The (110) surface plane of Sr3MgIn2 intermetallic in P4/mmm (film thickness 11.5 Å) was studied in r2SCAN, where its work function Φ equals 2.8 eV.
Within r2SCAN, Y2PtSi3 (yttrium platinum silicide) in P6/mmm is found to have a density of states within about 0.4 eV of the Fermi energy of 0.303 states/eV per atom.
The (101) surface of MnAu4Ag in P4/mmm (6.3 Å film) was studied in PBEsol (remark: not the ground state), where its work function Φ equals 4.9 eV.
Within HSE06, a (110)-oriented slab of MnPd4Cu4 intermetallic (thickness t ≈ 11 Å (ordered-cell indices), Ag substitution at the outermost Cu sites) is found to have a density of states within about 0.2 eV of the Fermi energy of 0.240 states/eV per atom, an electron spin polarization in an energy window around EF of -14.01 % and a maximum site-projected spin moment of 4.302 Bohr magnetons.